Calculated properties

According to r2SCAN, SrCaPd2O6 (space group Amm2) (-2.4% uniaxial strain along [010], other dimensions held) (remark: doubtful) has an effective mass of electrons of 1.40 m_0. At the PBEsol+D3(BJ) level, NaCsBr$_2$ (space group No. 129) (keeping the CsAgBr$_2$ lattice) shows an effective mass of electrons of 0.32 m_0. At the rev-vdW-DF2 level, C$_2$I$_4$O$_2$Pt$_2$ (space group No. 15) (under 1 GPa) (remark: doubtful) shows an effective mass of electrons of 1.85 m_0. At the HSE06+D3(BJ) level, C2H6Zn (space group P21/c) shows an effective mass of electrons of 0.73 m_0. According to PBEsol, PbBiSbB2O7 (space group R3) (on the lattice of BaBiSbB2O7) has an effective mass of electrons of 0.59 m_0. According to vdW-DF-cx, ZnSnSe$_2$ (space group No. 186) (remark: doubtful) has an effective mass of electrons of 0.17 m_0. At the GAM level, BeP$_2$ (space group No. 14) (under 5 GPa) (remark: doubtful) shows an effective mass of electrons of 0.45 m_0. According to PBEsol, Sc$_2$S$_2$Te (space group No. 71) (+1.5% (001) biaxial strain) has an effective mass of electrons of 0.50 m_0. At the r2SCAN level, AlScN$_2$ (space group No. 12) (keeping the GaAlN$_2$ lattice) shows an effective mass of electrons of 0.33 m_0. According to HSE06, NbIn$_3$O$_7$ (space group No. 20) has an effective mass of electrons of 0.29 m_0. At the mBEEF level, AuLiH$_2$ (space group No. 166) shows an effective mass of electrons of 0.11 m_0. According to HSEsol, an atomically thin sheet of Ge$_4$Se$_3$Te has an effective mass of electrons of 0.16 m_0. According to HSE12, a sheet of NbSe2Cl2 (+2% uniaxial strain in its plane, at right angles to a shortest lattice vector, other dimensions held) has an effective mass of electrons of 1.41 m_0. According to HSE06+D3, dry ice (CO$_2$) (under 1.5 GPa) has an effective mass of electrons of 0.70 m_0. According to PBEsol, vacancy-ordered double perovskite Rb2SeBr6 (space group Fm-3m) (at 8 GPa) has an effective mass of electrons of 0.20 m_0. According to r2SCAN, CaSO (space group No. 44) has an effective mass of electrons of 0.50 m_0.